First-principles data

Within r2SCAN ΔSCF on r2SCAN+rVV10 geometries, a surface Ir atom (bonded to 9 Ir, and to F of the adsorbate; level with the adsorbate-free surface's top heavy atom; one of 2 alike) beside intact adsorbed TaF5 on bare Ir(111) (coverage 0.98 per nm²) (remark: its lab check passed, but had no case like this) is found to have a BE(Ir 4f7/2) relative to the Fermi edge with single-line experimental calibration of 60.62 eV, an Ir 4f7/2 BE shift from the substrate signal of -0.19 eV, an initial-state contribution to the substrate-referenced iridium 4f7/2 binding-energy shift of -0.18 eV and an Ir 4f7/2 final-state shift vs. the substrate line of -0.01 eV.